Simulation summary

r²SCAN+U+rVV10 run on LiMn3Br8 (space group R-3m) finished: logarithmic derivative of the magnetic moment with respect to volume = 0.06, bulk modulus B = 19.7 GPa
r²SCAN+rVV10 run on MgSn2Te4 (space group #12) finished: volume = 30.9 A^3/atom
r²SCAN+U+rVV10 run on TlCoVCl6 (space group #5) finished: magnetic moment = 0.00 Bohr magnetons per atom
r²SCAN run on Mg3N2 (space group #167) finished: B/G = 1.42, longitudinal elastic wave velocity (vl) = 9.17 km/s, transverse elastic wave velocity vt = 5.53 km/s, average speed of sound = 6.11 km/s, characteristic Debye temperature Θ = 796 K, κph,min = 2.2 W/mK
r²SCAN run on VWSn (space group #139) finished: formation enthalpy = -0.01 eV atom⁻¹
r²SCAN run on CaCuSi (space group #44) finished: ρλ product along the least favorable axis = 41.3 ×10⁻¹⁶ Ω m²
r²SCAN run on PtAg5Au4 (space group #123) finished: unscreened Drude plasma energy = 7.48 eV, lowest unscreened intraband plasma energy over electric-field directions = 6.31 eV, plasmonic figure of merit −ε′/ε″ at 633 nm = 1.8, total solar absorptance of an opaque surface = 21 %, visible transmittance T_vis at a film thickness of 10 nm = 44 %, hyperbolic bandwidth = 0.00 eV
r²SCAN+rVV10 run on Ba2EuI6 (space group #189) finished: opposite-spin valence band edge below the VBM = 2.25 eV, spin splitting between the conduction band edges = 0.07 eV
r²SCAN run on Mn2TiS4 (space group #12) finished: volume = 18.0 A^3/atom
r²SCAN run on SrMgAuGa2 (space group #44) finished: abs(CQ) for Mg = 1.90 MHz, highest NQR transition frequency for Mg = 0.559 MHz
r²SCAN run on Rh4ZnAl5 (space group #123) finished: CIELAB lightness = 78, CIE 1976 a* coordinate = 3, b* value = 3, colour coordinate C* (CIELAB) = 4
r²SCAN+U run on CrTi6O12 (space group #2) finished: Nv at 300 K = 3.8e+20 cm⁻³, E(VB) − E(VB−1) in the spin channel of the valence-band maximum = 0.03 eV, energy spacing ΔE between the α- and β-spin valence-band tops = 2.83 eV
r²SCAN run on GdYO2 (space group #194) finished: Gd–O nearest-neighbor distance = 2.24 angstrom, Y–O nearest-neighbor distance = 2.32 angstrom
r²SCAN run on Cs4RbZn3F12 (space group #229) finished: volume = 17.1 A^3/atom
r²SCAN run on Cu3Se2 (space group #160) finished: λ at the reflectance dip = 700 nm, reflectance at the dip minimum = 6 %
r²SCAN+U+rVV10 run on TiBr2Cl (space group Amm2) finished: Ti–Cl nearest-neighbor distance = 2.44 angstrom, Ti–Br nearest-neighbor distance = 2.58 angstrom